When gaseous ReO3(NH2)⁺ (doublet, cation of: amidotrioxorhenium) is calculated with ωB97X-D3(BJ), the shortest Re-O distance (center to ligand) is 1.678 Å, the longest Re-O distance (center to ligand) is 1.686 Å, the Re-N distance is 2.080 Å, the smallest N-Re-O angle is 105 degrees, the largest N-Re-O angle is 108 degrees and the O-Re-O angle is 112 degrees.
When gaseous ReO3Br⁺ (doublet, cation of: bromotrioxorhenium) is calculated with ωB97X-D3(BJ), the shortest Re-O distance (center to ligand) is 1.660 Å, the longest Re-O distance (center to ligand) is 1.835 Å, the Re-Br distance is 2.302 Å, the smallest Br-Re-O angle is 110 degrees, the largest Br-Re-O angle is 113 degrees and the smallest O-Re-O angle is 107 degrees.
When gaseous ReO3(OMe) (name: methoxotrioxorhenium) is calculated with ωB97X-D3(BJ), the shortest Re-O distance (center to ligand) is 1.693 Å, the longest Re-O distance (center to ligand) is 1.846 Å, the smallest O-Re-O angle is 108 degrees and the largest O-Re-O angle is 111 degrees.
We ran ωB97X-D3(BJ) on gaseous Re(OH)3⁻ (quartet, anion of: trihydroxorhenium) and found that its shortest Re-O distance (center to ligand) is 1.952 Å, its longest Re-O distance (center to ligand) is 2.003 Å, its smallest O-Re-O angle is 81 degrees and its largest O-Re-O angle is 146 degrees.
We ran PBE0-D3(BJ) on gaseous ReO3(OH) and found that its shortest Re-O distance (centre to ligand) is 1.689 Å, its longest Re-O distance (centre to ligand) is 1.857 Å, its intrinsic atomic orbital charge on the central Re is 2.11 e and its Bader charge on the central Re is 2.95 e.
When gaseous ReO(OMe) (name: methoxooxorhenium) is calculated with ωB97X-D3(BJ), the shortest Re-O distance (center to ligand) is 1.679 Å, the longest Re-O distance (center to ligand) is 1.826 Å and the O-Re-O angle is 147 degrees.